DFT results

Q: What does HISS give for a vacancy of Zr in monoclinic ZrO2 [P21/c] (net spin 1 μB at charge -3 and 0 μB at charge -4) (remark: one charge is never the lowest (negative U))?
A: The configuration-coordinate difference ΔQ between the q = -3 and q = -4 equilibrium geometries is 2.89 amu^½ Å and the maximum atomic displacement between charge states -3 and -4 is 0.28 angstrom.

Q: What does optB88-vdW//rev-vdW-DF2 give for NH3* + Cl* → NH2* + HCl* over Rh(111) at an Cl precoverage of 4.0 per nm² (1.01 nm² cell) (remark: the same calculation in rev-vdW-DF2 missed its lab check on clean surfaces' barriers; an adsorbed state may be short-lived; only an estimate, as no saddle converged)?
A: The reverse barrier referenced to the products adsorbed separately is 0.23 eV.

Task: estimate the LAK on r²SCAN geometries result for an O atom (bonded to 1 In and 2 Ga; 3.09 Å from the defect) at an O vacancy (charge 0; the missing O was bonded to 3 In and 1 Ga; nearest metals In at 1.7 Å, In at 2.0 Å, Ga at 2.2 Å, In at 2.7 Å and Ga at 3.3 Å) in amorphous In-Ga mixed oxide with a molar In-to-Ga ratio of 2:1 (remark: such values missed their lab check; a learned potential made the glass; includes a lasting rearrangement of the glass).
Answer: ¹⁷O C_Q 3.87 MHz

Task: estimate the harmonic transition-state theory on r²SCAN+rVV10//rev-vdW-DF2 result for the reaction CH2CC* → CH2* + C2* on Si-terminated C49-TiSi2(021) (axes a < c < b) (remark: the same calculation in rev-vdW-DF2 missed its lab check on barriers).
Answer: log10 k_fwd (s⁻¹) at 200 °C -0.3, log10 k_fwd (s⁻¹) at 300 °C 2.0, log10 k_fwd (s⁻¹) at 400 °C 3.5 and log10 of the reverse rate constant in s⁻¹ at 300 °C, per site at unit coverages 4.1

Q: What does DFT-r2SCAN give for F on O's site in α-Al2O3 [R-3c] (charge -1, F relaxed off the site, like an interstitial beside a vacancy)?
A: The F displacement from the ideal lattice site is 1.15 angstrom.

Task: estimate the r²SCAN+rVV10//rev-vdW-DF2 result for Ni(CH3C(CH2)CH3)Cl adsorbed on Al/Ni-terminated NiAl(110) (remark: the same calculation in rev-vdW-DF2 missed its lab check).
Answer: ΔE_form (ref. Ni(s), CH4(g), HCl(g), H2(g)) 1.89 eV

Task: estimate the r²SCAN on HSE06 geometries result for a vacancy–indium defect pair (Va_{O}–In_{Hf}) in monoclinic HfO2 (charge 0, spin 1/2, on the O site with 3 Hf at a mean 2.08 Å, about C1 symmetry, nucleus: In with 5 O at 2.12 to 2.32 Å, part of the defect and with the most spin) (remark: this charge is never the stable one; the isotropic part lacks core polarization).
Answer: isotropic part of the ¹¹⁵In hyperfine interaction 2975 MHz and b(¹¹⁵In) (A∥ = a + 2b) 71.1 MHz

Q: What does PBE0-D3(BJ)//ωB97X-D3(BJ) give for the pre-reaction complex of the gas-phase protolysis Al(CH3)3 + CH3CH(CH3)OH → Al(CH3CH(CH3)O)(CH3)2 + CH4 (singlet) (remark: not checked against measurements)?
A: The H_rel (298 K, separated reactants as zero) is -83.6 kJ mol⁻¹.